DFT results

formula; space group; case; method; result
TiN; #225; (100) cleavage through a layer of substitutional W on Ti sites, W coverage 2.79 nm⁻², i.e. 1 per 4 surface primitive cells, neutral supercell, cut at a 2.12 Å interplanar spacing, both faces Ti/N-terminated, pre-cleavage state with W embedded in the bulk; r2SCAN meta-GGA; "W Bader charge 1.70 e; d_min(W-N) 2.148 Å; length increase ΔL perpendicular to the sheet 0.04 Å"
Al3Nb; #139; W diffusing by the vacancy mechanism, from substitutional W on the Al sublattice plus an Al vacancy, the most stable pair having W on an Nb site; r2SCAN meta-GGA; "q_Bader(W) at the transition state -1.57 e; W magnetic moment at the saddle point 0 μB; saddle-point relaxation volume 0.3 Å3; closest W-Al contact in the saddle-point configuration 2.72 Å; closest W-Nb contact in the saddle-point configuration 2.75 Å"